Computed values

ordered Hf$_{0.5}$Zr$_{0.5}$O$_2$ (space group Pc), substitutional Y impurity at the Zr site neighboring an O vacancy, an ordered alloy, in its lowest form at each charge / r²SCAN (remark: not checked against measurements) / trace of the relaxation volume tensor for q = +1, E$_F$ at the VBM 4.6 Å^3 / relaxation volume for q = +1, E$_F$ at the CBM 6.7 Å^3 / slope of defect formation energy vs. (001) biaxial tensile strain, charge state +1, Fermi level at VBM -43 meV/% / rate of change of formation energy with axial tensile strain, stress applied along [100] only, charge +1, electron chemical potential at the valence band maximum -28 meV/%
elemental silicon, Ga substitutional neighboring a Fe interstitial defect, in its lowest form at each charge / DD-r2SCAN / V$_{rel}$ (q = 0) 6.6 Å^3 / formation energy sensitivity to equibiaxial tensile strain in the (001) plane for the defect with charge 0, ∂E$_{form}$/∂ε -52 meV/% / rate of change of the formation energy with uniaxial-stress tensile strain along [110], q = 0, lowest value over orientations -30 meV/% / rate of change of the formation energy with uniaxial-stress tensile strain along [110], q = 0, highest value over orientations -19 meV/%
rutile GeO2 (space group P42/mnm), Pd on Ge's site, in its lowest form at each charge / HSE06 (remark: not checked against measurements) / trace of the relaxation volume tensor for q = -1, E$_F$ at the VBM 9.2 Å^3 / relaxation volume for q = -1, E$_F$ at the CBM 0.7 Å^3
alpha-Al2O3 (space group R-3c), Cl on O's site next to Mg on Al's site, in its lowest form at each charge / HSE06 (remark: not checked against measurements) / V$_{rel}$ (q = 0) 15.2 Å^3 / formation energy sensitivity to equibiaxial tensile strain in the (001) plane for the defect with charge 0, ∂E$_{form}$/∂ε -392 meV/% / rate of change of the formation energy with uniaxial-stress tensile strain along [100], q = 0, lowest value over orientations -149 meV/% / rate of change of the formation energy with uniaxial-stress tensile strain along [100], q = 0, highest value over orientations -122 meV/%
zinc monoxide, substitutional S impurity at the O site neighboring an O vacancy, in the lowest form on its migration path / HSE06 (remark: a rival form or path lies close; not checked against measurements) / trace of the relaxation volume tensor for q = +2, E$_F$ at the VBM 25.9 Å^3 / relaxation volume for q = +2, E$_F$ at the CBM 31.1 Å^3
monoclinic ZrO2 (space group P21/c), Mg on Zr's site next to N on O's site, in its lowest form at each charge / r²SCAN (remark: not checked against measurements) / V$_{rel}$ (q = 0) 1.7 Å^3
cubic diamond (carbon), Zr substitutional, in its lowest form at each charge / r²SCAN / trace of the relaxation volume tensor for q = +1, E$_F$ at the VBM 16.2 Å^3 / relaxation volume for q = +1, E$_F$ at the CBM 17.0 Å^3 / minimum dE_f/dε over defect orientations for biaxial tensile strain in the (001) plane, q = +1, E$_F$ at the VBM -834 meV/% / max. slope of formation energy vs. (001) biaxial tensile strain across orientational variants of the defect, q = +1, E$_F$ = VBM -805 meV/% / lowest slope of formation energy vs. tensile strain among defect orientations, uniaxial stress along [110], charge +1, Fermi level at the valence band maximum -571 meV/% / maximum strain derivative of the defect formation energy over orientations, uniaxial tension along [110], charge state +1, Fermi level at the VBM -252 meV/%
4H-carborundum (space group P6$_3$mc), substitutional Be impurity at the Si site neighboring a substitutional P impurity at the C site, in its lowest form at each charge / DD-r2SCAN (remark: not checked against measurements) / V$_{rel}$ (q = 0) 8.0 Å^3 / formation energy sensitivity to equibiaxial tensile strain in the (001) plane for the defect with charge 0, ∂E$_{form}$/∂ε -175 meV/% / rate of change of the formation energy with uniaxial-stress tensile strain along [100], q = 0, lowest value over orientations -125 meV/% / rate of change of the formation energy with uniaxial-stress tensile strain along [100], q = 0, highest value over orientations -42 meV/%
gallium monoarsenide, substitutional Na impurity at the Ga site, in its lowest form at each charge / DD-r2SCAN / trace of the relaxation volume tensor for q = -1, E$_F$ at the VBM 13.1 Å^3 / relaxation volume for q = -1, E$_F$ at the CBM -5.2 Å^3 / slope of defect formation energy vs. (001) biaxial tensile strain, charge state -1, Fermi level at VBM -70 meV/% / lowest slope of formation energy vs. tensile strain among defect orientations, uniaxial stress along [110], charge -1, Fermi level at the valence band maximum -44 meV/% / maximum strain derivative of the defect formation energy over orientations, uniaxial tension along [110], charge state -1, Fermi level at the VBM -25 meV/%
gallium monophosphide, substitutional S impurity at the P site neighboring a Ga vacancy, in its lowest form at each charge / HSE06 (remark: not checked against measurements) / trace of the relaxation volume tensor for q = -1, E$_F$ at the VBM -9.3 Å^3 / relaxation volume for q = -1, E$_F$ at the CBM -6.1 Å^3 / minimum dE_f/dε over defect orientations for biaxial tensile strain in the (001) plane, q = -1, E$_F$ at the VBM 37 meV/% / max. slope of formation energy vs. (001) biaxial tensile strain across orientational variants of the defect, q = -1, E$_F$ = VBM 69 meV/% / lowest slope of formation energy vs. tensile strain among defect orientations, uniaxial stress along [110], charge -1, Fermi level at the valence band maximum 9 meV/% / maximum strain derivative of the defect formation energy over orientations, uniaxial tension along [110], charge state -1, Fermi level at the VBM 59 meV/%
cubic yttrium sesquioxide (space group Ia$\bar{3}$), substitutional Ge impurity at the Y site neighboring a substitutional Ge impurity at the Y site, in its lowest form at each charge / r²SCAN (remark: not checked against measurements) / trace of the relaxation volume tensor for q = +2, E$_F$ at the VBM -20.4 Å^3 / relaxation volume for q = +2, E$_F$ at the CBM -11.7 Å^3 / minimum dE_f/dε over defect orientations for biaxial tensile strain in the (001) plane, q = +2, E$_F$ at the VBM 105 meV/% / max. slope of formation energy vs. (001) biaxial tensile strain across orientational variants of the defect, q = +2, E$_F$ = VBM 259 meV/% / lowest slope of formation energy vs. tensile strain among defect orientations, uniaxial stress along [110], charge +2, Fermi level at the valence band maximum -12 meV/% / maximum strain derivative of the defect formation energy over orientations, uniaxial tension along [110], charge state +2, Fermi level at the VBM 116 meV/%
monoclinic gallium sesquioxide, substitutional Mg impurity at the Ga site neighboring a substitutional Si impurity at the Ga site, in its lowest form at each charge / HSEsol (remark: not checked against measurements) / V$_{rel}$ (q = 0) -1.7 Å^3 / formation energy sensitivity to equibiaxial tensile strain in the (001) plane for the defect with charge 0, ∂E$_{form}$/∂ε 10 meV/% / strain derivative of the defect formation energy under uniaxial tension along [100], charge state 0 -8 meV/%